At the DFT (PBEsol) level, Rb2Cu2HfS4 (C222) (-1.5% [001] uniaxial strain) shows a volume of 23 Å³ per atom.

According to r2SCAN meta-GGA, LiLu2NbO6 (R3) has a density of 7.172 g/cm³, a mean distance to the nearest neighbour of 2.005 Å, a lattice constant a of 5.444 Å, a lattice constant c of 14.77 Å and a mean distance from the Lu site to its 6 nearest neighbours of 2.226 Å.

According to PET-OMAD-S (machine-learned potential), Pb3GeO8 (P-4m2) has a volume of 15 Å³ per atom.

At the DFT (PBEsol) level, PtZn2Cu4 (I4/mmm) shows a density of states within about 0.2 eV of the Fermi level of 0.202 states/eV per atom, a shear modulus (Hill average) of 65.82 GPa, a Young's modulus (Hill average) of 172.1 GPa, an elastic constant C11 of 266.4 GPa, an elastic constant C12 of 76.01 GPa and an elastic constant C13 of 110.3 GPa.

At the DFT (PBEsol) level, NaZnSeH (R-3m) (+1.5% biaxial (11-20) strain at constant perpendicular cell length) shows a static dielectric constant of 11.

At the r²SCAN+SOC level, BaAg2InSn (I-4m2) shows a density of states within about 0.2 eV of the Fermi level of 0.504 states/eV per atom.

At the r2SCAN meta-GGA level, W8Al3B (P422) shows a density of states within about 0.4 eV of the Fermi level of 0.591 states/eV per atom.

At the r2SCAN meta-GGA level, Ti3Pt4 (I4/mmm) (using the Ti3Cu4 cell parameters) (remark: without LO-TO splitting) shows a highest zone-center phonon of 335 cm⁻¹.

At the mBEEF level, Zr2RuSi2 (Immm) (remark: doubtful: it includes the strain energy of another functional's geometry) shows a formation energy of -0.9 eV per atom.

According to DFT-LDA, Ti3Al2 (R-3m) has a magnetic moment of 0.0 μB per atom.

According to MACE-MPA-0 (machine-learned potential), IrRuCuAl (F-43m) has a volume of 13 Å³ per atom.

At the SevenNet-l3i5 (machine-learned potential) level, CrGaV2O8 (C2/m) shows a shear modulus (Hill average) of 45.91 GPa, a Young's modulus (Hill average) of 117.1 GPa, a Poisson's ratio (Hill average) of 0.275, a longitudinal speed of sound in a polycrystal of 6.097 km/s, a transverse speed of sound in a polycrystal of 3.397 km/s and an elastic Debye temperature of 488.8 K.